Simulation summary

Al in Fm-3m, Fe on Al's site at the coherent twin boundary on (111) / PBEsol on r²SCAN geometries (remark: not checked against measurements; the reference site may not be converged; this method finds another magnetic state) / segregation energy at the site closest to the fault plane (negative = bound): 0.036 eV / E_seg at the most stable site near the fault, negative for binding: -0.011 eV